DFT results

compound & space group & functional & shear elastic modulus [GPa] & Young's modulus E [GPa] \\
\hline
TiCo$_{6}$Ga$_{5}$ & Cmmm & DFT-r2SCAN & 95 & 243 \\
HgWAsPSe2 & P3m1 & r2SCAN+rVV10 & 24 & 60 \\